We ran PBEsol+D3(BJ) on tetragonal Cd₂SeS [#115] and found that its highest Gamma-point phonon wavenumber of the calculated cell is 286.2 1/cm and its mixing energy relative to CdSe and CdS in the F-43m structure is 5.167 meV/atom.
When tetragonal AlInGa₂As₄ [#111] is calculated with PBEsol, the highest Gamma-point phonon wavenumber of the calculated cell is 348.4 1/cm and the mixing energy relative to InGa₃As₄ and Al₃InAs₄ in the P-43m structure is 2.305 meV/atom.
We ran bond-order (force field) on cubic Zn₃CdTe₄ [#215] and found that its highest Gamma-point phonon wavenumber of the calculated cell is 237.0 1/cm and its mixing energy relative to ZnTe and CdTe in the F-43m structure is 3.573 meV/atom.
We ran r2SCAN on a 2D sheet of Ga₆TeSe₂S₃ and found that its highest Gamma-point phonon wavenumber of the calculated cell is 339.8 1/cm.
We ran SevenNet-l3i5 (machine-learned potential) on LaYGa2O6 [R32] and found that its highest Gamma-point phonon wavenumber of the calculated cell is 663.8 1/cm.
When monoclinic La₂LuAlO₆ [#12] is calculated with PBEsol, the highest Gamma-point phonon wavenumber of the calculated cell is 696.6 1/cm and the hole effective mass (harmonic mean over directions) is 1.370 m_0.
We ran PBEsol on orthorhombic Na₄Ag₃AuTe₂Se₂ [#42] and found that its highest Gamma-point phonon wavenumber of the calculated cell is 171.4 1/cm.
When tetragonal LuScAu₂Sn₂ [#115] is calculated with PET-OMAD-S (machine-learned potential), the highest Gamma-point phonon wavenumber of the calculated cell is 212.8 1/cm and the mixing energy relative to ScAuSn and LuAuSn in the F-43m structure is 6.932 meV/atom.
When cubic RuTeSe [#198] is calculated with PBEsol, the highest Gamma-point phonon wavenumber of the calculated cell is 257.8 1/cm and the mixing energy relative to RuTe₂ and RuSe₂ in the Pa-3 structure is 13.37 meV/atom.
We ran PBE on cubic caesium hexachloroplatinate [#225] and found that its highest Gamma-point phonon wavenumber of the calculated cell is 317.7 1/cm.
When LaYBi2Se4 [P4/mmm] is calculated with PBE, the highest Gamma-point phonon wavenumber of the calculated cell is 165.1 1/cm.
When monoclinic Pb₃ZrHfTiO₉ [#6] is calculated with MACE-MPA-0+D3(BJ) (machine-learned potential), the highest Gamma-point phonon wavenumber of the calculated cell is 793.5 1/cm.